Computed values

Bi1 S3 Sb2 Sc6 (space group C2/m) by DFT-PBEsol -> density of states within about 0.4 eV of the Fermi level 0.499 states/eV per atom, shear modulus (Hill average) 49.60 GPa, Young's modulus (Hill average) 124.9 GPa, highest zone-centre vibration of the computed cell 315.9 cm⁻¹, energy of mixing from Sc2BiS and Sc2SbS in the R-3m structure 2.059 meV/atom, Poisson's ratio (Hill average) 0.259
Ag1 Ga1 S1 Se1 (space group I2_12_12_1) by WC -> formation energy -0.5 eV/atom
Cu2CdGeTe4 (space group I-42m), at 0.5 GPa by DFT-HSE06 -> calculated smallest direct gap 0.778 eV
MoW5Ru2C2N2 (space group C2) by optB88-vdW (remark: doubtful: it includes the strain energy of another functional's geometry) -> energy of mixing from Mo3RuCN and W3RuCN in the Imm2 structure 3.556 meV/atom
Ag1 Ba2 Pd2 (space group C2/m) by DFT-HSE06 -> calculated band gap 0.0 eV
InAl2P2Sb (space group P3m1) by DFT-PBEsol -> bulk modulus 62 GPa
H4 La4 S2 Se1 Te1 (space group C2/m) by DFT-HSE06 -> calculated band gap 2.7 eV
ordered Mg2Si0.5Ge0.5O4 (space group F-43m) by rigid-ion Morse (force field) -> volume 10 Å³/atom
LiInTe2 (space group P-3m1), -0.75% uniaxial strain along [11-20] by DFT-r2SCAN -> calculated smallest direct gap 1.168 eV; vs experimental value: unstrained LiInTe2 (chalcopyrite, I-42d): band gap = 1.46 eV
Ca1 Se1 Te3 Zn3 (space group R3m), ε_biax = -1.6% in the (0001) plane by rMGGAC (remark: doubtful: the run may have ended in a false, metastable or unconverged electronic or spin state) -> calculated smallest direct gap 2.721 eV
Ge1 Ni1 Sr1 (space group P4/nmm) by DFT (LDA) -> density of states within about 0.2 eV of the Fermi level 0.808 states/eV per atom
Na2Cu2ZrO4 (space group C2/m) by DFT-PBEsol (remark: without LO-TO splitting) -> highest zone-center phonon frequency 728 cm-1
27R-silicon carbide, uniaxial [1-100] strain of +3%, laterally clamped by MEAM (force field) -> energy relative to the unstrained cell 12.53 meV/atom, uniaxial stress, positive in tension 12.72 GPa
Al1 Cu1 Se4 Si1 (space group I-4) by PET-MAD-S 1.6 (machine-learned potential) -> lowest optical phonon at the zone centre (negative if imaginary) 72.30 cm⁻¹, mean lattice thermal conductivity at 300 K 5.683 W/(m K), lattice thermal conductivity across the c axis at 300 K 5.282 W/(m K), lattice thermal conductivity along the c axis at 300 K 6.486 W/(m K), mean lattice thermal conductivity at 300 K with a single isotope of each element 5.770 W/(m K)
Ga3AlN3As (space group P3m1), +2.4% shear strain between [1-100] and [11-20] by PET-OMat-S (machine-learned potential) (remark: without LO-TO splitting) -> highest zone-center phonon frequency 610 cm-1
Cu1 Rb1 Te1 (space group P-6m2) by DFT-HSE06 -> calculated smallest direct gap 1.581 eV